Calculated properties

* GeSi2O6 (space group C222), +0.8% [001] uniaxial strain: HSE06@PBE calculated band gap 6.33 eV
* Ta5NbC3 (space group Cm): DFT (r2SCAN) volume 13.9 Å³/atom
* MnGe4Se2Te3 (space group I4mm): DFT (LDA) (remark: doubtful) density of states within about 0.2 eV of the Fermi level 0.103 states/eV per atom, spin polarisation near the Fermi level 34.17 %
* phosphorus (space group Cmce), under biaxial strain of +2.4% in the (010) plane, other dimensions fixed: PBE+D4 lowest optical phonon at the zone centre (negative if imaginary) 106.4 cm⁻¹
* ordered NbW0.5Mo0.5S4 (space group P3m1), (0001) plane strained biaxially by +2%: PBE+D3(BJ) volume 18.6 Å³/atom
* CdInTeSe (space group P4/mmm), +4.5% strain along the [110] axis, no transverse cell relaxation: DFT (PBEsol) mean distance to the nearest neighbour 2.917 Å, shortest distance from In to its first shell of neighbours 2.917 Å, longest distance from In to its first shell of neighbours 3.091 Å
* chalcopyrite zinc germanium arsenide, +1.5% strain along the [001] axis, no transverse cell relaxation: PET-OMat-S (machine-learned potential) energy relative to the unstrained cell 1.472 meV/atom, uniaxial stress, positive in tension 1.353 GPa
* MnRuCo2Pb2 (space group P-3m1), -0.75% [1-100] uniaxial strain: DFT (PBE) mean transverse strain 0.295 %